DFT results

Sb at an Ta site in a-Ta50N32O18, averaged over the different sites by RPBE on r2SCAN geometries (remark: not checked against measurements; a learned potential made the glass; other atoms move most in some hops; some hops differ from the host atom's; only 2 sites gave a value; sites were chosen for an easy hop of the host's atom) => ΔQ relative to Ta self-diffusion (ΔE_m − E_b, vacancy mechanism, E_b > 0 for attraction) -0.23 eV
Sb at an Ta site in a-Ta4N, averaged over the different sites by PBEsol on r2SCAN geometries (remark: not checked against measurements; a learned potential made the glass; other atoms move most in some hops; some hops differ from the host atom's; only 2 sites gave a value; sites were chosen for an easy hop of the host's atom) => ΔQ relative to Ta self-diffusion (ΔE_m − E_b, vacancy mechanism, E_b > 0 for attraction) 0.15 eV